DFT results

crystal & system & theory & remark & result \\
\hline
α-In2Se3-prototype monolayer GaInSSe2 (top to bottom Se-In-S-Ga-Se) & top-tetrahedral reversed form strained to the lattice of the bottom-tetrahedral polar form & r2SCAN meta-GGA & not checked against measurements & calculated bandgap energy 1.86 eV \\
Ga-doped m-Hf0.25Zr0.75O2 (P21/c), 6.25 cat% Ga, with 1.56% compensating O vacancies & σ = 0, single SQS configuration, Zr23Hf7Ga2O63 & HSE06 hybrid DFT & not checked against measurements & calculated bandgap energy (counting any defect levels) 5.36 eV \\